First-principles data

| Crystal | Symmetry | Method | Density [g/cm³] | Cohesive energy [eV/atom] | States at Fermi level [per eV per atom] |
|---|---|---|---|---|---|
| Ti₇B₁₂ | Immm, no. 71 | r2SCAN meta-GGA | 4.54 | 6.71 | 0.177 |